DFT results

DFT-PBE run on In₆P₅As in No. 156 finished: lattice constant a = 4.231 Å, lattice constant c = 20.85 Å, density = 4.719 g/cm³, mean distance to the nearest neighbour = 2.590 Å
PBE+D3(BJ) run on ordered PtSe₁.₂₅Te₀.₇₅ in No. 156, uniaxial strain ε = +2% along [11̄00] finished: mean transverse strain = -0.742 %
DFT-PBE run on Cu2Te in Fm-3m, at 9 GPa (remark: without LO-TO splitting) finished: top optical phonon = 152 cm-1
mBJ run on Mg3Y2P4 in P-43m finished: hole mass (harmonic mean over directions) = 0.709 m_e